Simulation summary

[r²SCAN] cubic Laves phase CaNi2, (100)-oriented surface, outermost layer Ca, subsurface 2 Ni and, on the other side, outermost layer 2 Ni, subsurface Ca: average surface energy of the two slab faces = 1.33 J m⁻², mean surface stress (f_xx + f_yy)/2 (tension positive) = 1.8 N/m
[HSE] Hg3Se2Cl2 in I213, Cl on Se's site: trap level E_t − E_v (+/−) = 2.26 eV, trap depth E_c − E_t (+/−) = 0.63 eV
[HSE06 on a learned potential's paths] LaCO in C2/m, O diffusion via vacancies, ion charge: -2, path: the easiest: migration barrier = 0.53 eV
[r²SCAN] Sc3Ag4 in I4/mmm, (101)-oriented surface, outermost layer Sc, subsurface Ag and Sc and, on the other side, outermost layer Ag, subsurface Sc: average surface energy of the two slab faces = 1.47 J m⁻², mean surface stress (f_xx + f_yy)/2 (tension positive) = 1.3 N/m
[HSE] hafnium orthosilicate in I41/amd, V_Si–Ti_Hf (remark: the host may rearrange around Ti_Hf–v_Si(+1); a lower state of Ti_Hf–v_Si(+1) may be missing; Ti_Hf–v_Si(0) can rearrange into a lower defect; the host may rearrange around Ti_Hf–v_Si(0); Ti_Hf–v_Si can rearrange into a lower defect): metastable trap level E_t − E_v (+/0) = 2.59 eV, metastable trap depth E_c − E_t (+/0) = 4.65 eV
[r²SCAN] PuMoB4 in Pbam, (100)-oriented surface, outermost layer B, subsurface PuMoB2: on-site magnetic moment μ of the outermost Pu atoms = 4.77 Bohr magnetons
[HSE] Al2SiTe in I-42d, Ce on Al's site: trap level E_t − E_v (2+/+) = 0.26 eV, trap depth E_c − E_t (2+/+) = 1.32 eV, trap level E_t − E_v (+/0) = 0.46 eV, trap depth E_c − E_t (+/0) = 1.12 eV
[PBE0] indium gallium zinc oxide in P2/m, V_Ga–Li_Zn, ordered mixed crystal (remark: the host may rearrange around Li_Zn–v_Ga(+1); Li_Zn–v_Ga(0) can rearrange into a lower defect; Li_Zn–v_Ga can rearrange into a lower defect): trap level E_t − E_v (+/0) = 1.24 eV